Calculated properties

- Fdd2 Sr3As4(010) on Fd-3m Si(100): r2SCAN+rVV10 work of separation 1.29 J/m², shortest distance across 2.37 Å, interface dipole -1.59 eV